formula, symmetry, case, method, result
Zn2In2S5, R3m, "Br substituting for S (next to 1 Zn), 1 in 20", r²SCAN+D3(BJ), lattice parameter a 3.875 angstrom; unit cell dimension c 46.23 angstrom; mean nearest-neighbor distance dNN of the dopant site 2.419 angstrom; per-atom volume change ΔV/V0 2.416 %
pyrite-type PdN2, Pa-3, "Ti substituting for Pd, 1 in 16", r2SCAN meta-GGA, lattice parameter a 4.971 angstrom; ⟨d⟩ from the doped site to its 6 NNs 2.157 angstrom; per-atom volume change ΔV/V0 -2.910 %